| Formula | Symmetry | System | Method | Remark | Specific surface energy [J/m2] | experimental value |
|---|---|---|---|---|---|---|
| ordered NiGe<sub>0.5</sub>Si<sub>0.5</sub> | P2<sub>1</sub> | (100)-oriented surface, 4.6-Å-thick slab | MACE-MPA-0 (machine-learned potential) | - | 0.8 | - |
| MoGe2 | Pnma | (100) surface, 6.3 Å film | MACE-MPA-0 (machine-learned potential) | - | 1.5 | - |
| L1₀-ordered AuAg | - | (110)-oriented surface, 8.2-Å-thick slab | DFT-PBE | - | 0.9 | - |
| Zr<sub>3</sub>Al | Pm-3m | (111)-oriented surface, 10.1-Å-thick slab | DFT (r2SCAN) | doubtful: it includes the strain energy of another functional's geometry | 1.8 | - |
| wurtzite InAs | - | (11-20)-oriented surface, 12.9-Å-thick slab | DFT-PBE | doubtful: it includes the strain energy of another functional's geometry | 0.4 | InAs (F-43m): surface energy 0.43 J/m² (single crystal, (110) face, indentation) |
| HfW | Cmmm | (100) surface, 11.7 Å film | DFT (r2SCAN) | doubtful: it includes the strain energy of another functional's geometry | 2.4 | - |
| AlPO4 | P21 | (001) surface, 4.5 Å film | DFT-PBE | - | 0.5 | - |
| Cd₂AsBr (112̄0) | P3m1 | 4.2 Å thick | DFT-PBEsol | - | 0.3 | - |
| Ba2ScCAs | P-6m2 | (11-20) surface, 6.3 Å film | PET-OMat-S (machine-learned potential) | - | 0.2 | - |
| ZrGeO4 | I41/a | (001) surface, 10.5 Å film | DFT-PBE | doubtful: it includes the strain energy of another functional's geometry | 0.8 | - |
| hexagonal VSi<sub>2</sub> | - | (0001)-oriented surface, 6.3-Å-thick slab | MACE-MPA-0 (machine-learned potential) | - | 1.9 | - |
| Pb5SeTe4 | R-3m | (11-20) surface, 4.5 Å film | r2SCAN+rVV10 | doubtful: it includes the strain energy of another functional's geometry | 0.3 | - |
| NaNO<sub>2</sub> | Imm2 | (110)-oriented surface, 15.2-Å-thick slab | MACE-MPA-0 (machine-learned potential) | - | 0.2 | - |
| tetragonal Bi<sub>2</sub>Pd | - | (100)-oriented surface, 5.0-Å-thick slab | DFT (r2SCAN) | doubtful: it includes the strain energy of another functional's geometry | 0.6 | - |
| stishovite (SiO<sub>2</sub>) | P4<sub>2</sub>/mnm | (001)-oriented surface, 8.1-Å-thick slab | DFT (r2SCAN) | doubtful: it includes the strain energy of another functional's geometry | 2.8 | SiO2 (phase not stated): mean surface energy 0.287 J/m² |
| In3Ga2P3As2 | Cm | (010) surface, 8.3 Å film | DFT (r2SCAN) | doubtful: it includes the strain energy of another functional's geometry | 0.6 | - |
| rhombohedral Bi | R-3m | (0001) surface, 11.6 Å film | DFT-PBEsol | - | 0.3 | Bi (phase not stated): mean surface energy 0.5 J/m² (513 K) |
| TaMn<sub>2</sub> Laves phase | - | (10-10)-oriented surface, 12.3-Å-thick slab | PET-OMat-S (machine-learned potential) | - | 2.9 | - |
| ordered Mg<sub>0.25</sub>Zn<sub>0.75</sub>O | Amm2 | (010)-oriented surface, 4.0-Å-thick slab | CHGNet 0.3.0 (machine-learned potential) | - | 2.1 | - |
| zinc-blende CdTe | F-43m | (110)-oriented surface, 11.7-Å-thick slab | PET-OMat-S+D3(BJ) (machine-learned potential) | - | 0.4 | - |
| Hf<sub>2</sub>ZrCN<sub>2</sub> | P-3m1 | (10-10)-oriented surface, 11.3-Å-thick slab | DFT (r2SCAN) | doubtful: it includes the strain energy of another functional's geometry | 2.8 | - |
| Ru<sub>2</sub>Al<sub>3</sub> | I4/mmm | (001)-oriented surface, 7.2-Å-thick slab | LDA (VWN) | doubtful: it includes the strain energy of another functional's geometry | 1.6 | - |
| MoPb<sub>2</sub> | P6<sub>2</sub>22 | (0001)-oriented surface, 5.0-Å-thick slab | SevenNet-l3i5 (machine-learned potential) | - | -0.1 | - |
| NbMnP | Pnma | (010)-oriented surface, 7.2-Å-thick slab | DFT (r2SCAN) | doubtful: it includes the strain energy of another functional's geometry | 2.1 | - |